With r²SCAN+rVV10, we obtain for WOF₄ on clean Cu(111) (1.14 intact molecules per nm²) a shortest W-Cu bond length between adsorbate and surface of 3.40 Å, a largest change in tungsten-fluorine bond length on adsorption of 0.016 Å and a largest change in tungsten-oxygen bond length on adsorption of 0.000 Å.